Calculations on V_N + H near the Al2O3/Al0.25Ga0.75N(0001) interface (depth 1.5 Å in the Al0.25Ga0.75N, Ga-polar (0001) face against Al2O3, interface 1) with HSE06 (remark: one site in one model; the defect moves or rebonds away from this site; includes a wider rearrangement of the stack; an unsure charge correction; the passivant doesn't stay bonded at the defect; its depth differs with its charge; not checked against measurements) yield an EB for H relative to H_i 5.0 Å into Al0.25Ga0.75N (EF at Al0.25Ga0.75N VBM, EB > 0 bound) of 0.18 eV and a binding energy (bound if positive) versus interstitial H at a depth of 5.0 Å in Al0.25Ga0.75N, Fermi energy at mid-gap of Al0.25Ga0.75N of 0.18 eV.